Computed values

[HSE06 on r2SCAN geometries] cubic ZnTe (space group No. 216), APB on (110), after sliding sideways from the ideal structure, with 2×10²⁰ free holes per cm³ (remark: not checked against measurements; the cell has little or no gap): fault energy = 1186 mJ/m²
[scalar-relativistic CCSD(T)] neutral Ar atom interacting with a neutral Kr atom in vacuum, lowest electronic state found, relative to the separate atoms (remark: the same calculation in r2SCAN missed its lab check on noble gases' repulsion below 80 eV): interaction energy (0.4 Å apart) = 2360.1 eV, interaction energy (0.45 Å apart) = 1720.4 eV, interaction energy (0.5 Å apart) = 1249.0 eV, interaction energy (0.6 Å apart) = 711.9 eV, interaction energy (0.7 Å apart) = 446.0 eV, interaction energy (0.8 Å apart) = 296.2 eV
[ωB97M-V//ωB97X-D3(BJ)] bond cleavage in isolated AlF(OH)⁻ giving AlF + OH⁻ (remark: not checked against measurements): dissociation energy at 0 K = 3.13 eV
[PBE0-D3(BJ)] gaseous Mo(CO)5(py), py: pyridine: dipole moment = 7.64 D, HOMO energy = -6.15 eV, computed HOMO-LUMO gap = 4.10 eV, zero-point energy = 348.7 kJ/mol, standard entropy at 298 K = 555 J/(mol K), harmonic wavenumber of the strongest infrared band = 2053 cm-1